Simulation summary

PBEsol run on orthorhombic disilicon dinitride oxide (Si2N2O) [Cmc2_1], neutral Si vacancy defect, 30-atom supercell finished: total spin moment per cell = 4 Bohr magnetons, maximum site-projected spin moment = 0.572 Bohr magnetons
PBEsol run on cubic TiSr2GeO6 [Fm-3m] finished: a = 7.688 Å
LDA run on orthorhombic NiGe [Pnma], (100) surface, 10.5 Å film finished: E_vac − EF = 4.88 eV
PET-OMat-S (machine-learned potential) run on triclinic VTiHf2O8 [P-1] finished: G_Hill = 101.2 GPa, isotropic Young's modulus in the Voigt–Reuss–Hill (VRH) scheme = 261.1 GPa, maximum zone-centre vibrational frequency of the computational cell = 769.8 cm⁻¹, E_mix (ref. Ti3VO8 and Hf3VO8, both C2/m) = 5.603 meV atom⁻¹, νH = 0.290, longitudinal sound speed in the polycrystalline material = 7.008 km s⁻¹
HSE06@PBE run on tetragonal Pb3MgO4 [I4mm] finished: calculated Eg^dir = 3.266 eV
PBEsol run on CuPt-type In0.5Ga0.5As, neutral antisite In on the As sublattice (next to 1 Ga and 3 In), relative to the pure elements, supercell of 28 atoms finished: formation enthalpy = 2.35 eV
PBEsol run on Ga4AlBi5 [Imm2] (remark: doubtful) finished: electronic DOS in a window of about ±0.2 eV centered on the Fermi energy = 0.080 states/eV per atom
HSE06 run on hexagonal VZrS4 [P-6m2], with +1% equibiaxial strain applied parallel to (0001) finished: maximum site-projected spin moment = 1.166 Bohr magnetons
PBEsol run on tetragonal AlGaAu [I-4m2], neutral antisite Ga on the Au sublattice, 24-atom supercell at +4.5% (001) epitaxial strain finished: electronic DOS in a window of about ±0.4 eV centered on the Fermi energy = 0.296 states/eV per atom
r2SCAN run on trigonal WSiC2 [P3m1], neutral antisite W on the Si sublattice (site 1 of 2), relative to the pure elements, supercell of 32 atoms finished: formation enthalpy = 2.40 eV
LDA run on HfOS [P213], (001) surface, 11.3 Å film finished: calculated band gap = 1.95 eV
PBEsol run on orthorhombic ordered Zr0.5Ti0.5Si2 [F222], (1 1 0) facet, thickness t = 8.6 Å (remark: doubtful: it includes the strain energy of another functional's geometry) finished: surface energy per unit area = 2.23 J/m^2
mBJ run on LiNbO3-type lithium tantalate, substitutional Zr impurity at the Ta site, site fraction 1/8 finished: total spin moment per cell = 1 Bohr magnetons, maximum site-projected spin moment = 0.170 Bohr magnetons
LDA (VWN) run on trigonal hafnia (HfO2) [P-3m1], 2D slab, 3-layer finished: calculated band gap = 4.49 eV; vs experiment: HfO2 (phase not stated): band gap 6.0 eV (gate dielectric)
PBEsol run on Fe2PtPd [Pmmm], (110) surface, 4.3 Å film finished: E_vac − EF = 4.98 eV
PBEsol run on trigonal GaIn2PAs2 [P3m1], (11-20) facet, thickness t = 4.2 Å finished: conduction band minimum below the vacuum level = 3.66 eV
PBEsol run on FeB [Cmcm], Cr substituting for Fe, 25% Cr finished: electronic DOS in a window of about ±0.4 eV centered on the Fermi energy = 0.734 states/eV per atom, degree of spin polarisation around EF = -13.84 %, total spin moment per cell = 4.579 Bohr magnetons, maximum site-projected spin moment = 1.458 Bohr magnetons
LDA run on monoclinic Pt3TeSSe4 [Cm], neutral Pt vacancy defect (next to 1 S, 3 Se and 2 Te), 27-atom supercell (remark: doubtful: the cell, or its vacuum, may be too small for this result) finished: electronic DOS in a window of about ±0.4 eV centered on the Fermi energy = 0.253 states/eV per atom
r2SCAN run on cubic palladium monogermanide (PdGe) [P2_13] (remark: doubtful: the average over energy may be far from the value at the Fermi level itself, and can even change the other way) finished: electronic DOS in a window of about ±0.4 eV centered on the Fermi energy = 0.345 states/eV per atom
PBE run on fcc cobalt, (1 1 0) facet, thickness t = 7.3 Å (remark: doubtful) finished: E_vac − EF = 4.50 eV; vs experiment: Co (fcc, Fm-3m): work function 5 eV
r2SCAN run on triclinic ordered Si0.5Sn0.5 [P1], substitutional B impurity at the Si site (site 4 of 4), site fraction 1/16 finished: ΔE_sub = 0.95 eV
PBEsol run on cadmium sulphide (CdS), film, in (110) orientation,, approximately 10 Å thick, with O on the outermost S sites finished: ionization potential (IP) = 5.44 eV
SevenNet-l3i5 (machine-learned potential) run on double perovskite ReLiBa2O6 finished: volume per atom = 14.0 Å³/atom
PBEsol run on zinc-blende indium arsenide finished: a = 6.093 Å, density = 5.572 g/cm^3, avg. NN distance rNN = 2.638 Å, mean bond length at the As site for 4-fold coordination = 2.638 Å; vs experiment: a = 6.058 Å (cubic), density 5.67 g/cm³ (cubic, 298 K)